Calculated properties

Crystal	Space group	Case	experiment	Method	Remark	Result
Mg2MnSe3	Imm2	pressurized to 4 GPa	-	LDA	doubtful	direction-averaged hole mass mh (harmonic mean) 0.446 m₀
K2NaLaF6	I4/m	biaxially strained by -1.5% in the (001) plane	-	PBEsol	doubtful	direction-averaged hole mass mh (harmonic mean) 3.473 m₀
YCuSTe	P2_1/c	[010], [100] shear strain component = +1.5%	-	PBEsol	-	direction-averaged hole mass mh (harmonic mean) 0.421 m₀; strain energy Es 0.577 meV per atom; τ 0.594 GPa
BeZn2Se2Te	P3m1	biaxially strained by +1.5% in the (10-10) plane	-	GLLB-SC	-	direction-averaged hole mass mh (harmonic mean) 0.322 m₀
SrGeCl6	R-3m	-	-	SCAN	-	direction-averaged hole mass mh (harmonic mean) 2.304 m₀
beryllium dichloride (BeCl2)	Ibam	with the lattice vectors of BeBr2	-	r²SCAN	-	direction-averaged hole mass mh (harmonic mean) 3.487 m₀
Cu3AgTiTe4	I222	-	-	r²SCAN	-	direction-averaged hole mass mh (harmonic mean) 1.212 m₀
zircon-type hafnium(IV) silicate	-	+1% strain along the [001] axis, no transverse cell relaxation	-	PBEsol	doubtful: two programs disagree under PBEsol	direction-averaged hole mass mh (harmonic mean) 2.350 m₀
Sb4SSeTe4	-	sheet, +1% uniaxial strain along a shortest lattice vector	-	r²SCAN	-	direction-averaged hole mass mh (harmonic mean) 0.293 m₀; strain energy Es 0.523 meV per atom; uniaxial stress (tension positive) 0.545 N/m
carborundum (SiC)	P3m1	[11-20], [0001] shear strain component = +2.25%	SiC (6H, P63mc): hole mass = 1 m_e (p-type, Hall measurements)	GFN1-xTB (tight binding)	-	direction-averaged hole mass mh (harmonic mean) 0.917 m₀; strain energy Es 2.060 meV per atom; τ 2.595 GPa
C2H5O3Re	P2_1/c	pressurized to 4.5 GPa	-	SG4	doubtful	direction-averaged hole mass mh (harmonic mean) 3.664 m₀
TlGaF6	R-3	-	-	GLLB-SC	doubtful	direction-averaged hole mass mh (harmonic mean) 3.646 m₀
PbGe7SeTe7	Cm	uniaxial strain ∥ [100]: -4.5%	-	r²SCAN	-	direction-averaged hole mass mh (harmonic mean) 0.305 m₀; strain energy Es 1.341 meV per atom; uniaxial stress (tension positive) 0.557 GPa
Sb4Se2S3	C2/c	-	-	r²SCAN+D3(BJ)	-	direction-averaged hole mass mh (harmonic mean) 0.235 m₀; 50th-percentile optical transition energy 3.510 eV
zinc blende indium monophosphide	-	-	hole mass = 0.4 m_e (298 K)	GLLB-SC	-	direction-averaged hole mass mh (harmonic mean) 0.175 m₀
arsenious sulfide (As2S3)	Pnma	with the lattice vectors of As2Se3	-	LDA	-	direction-averaged hole mass mh (harmonic mean) 1.373 m₀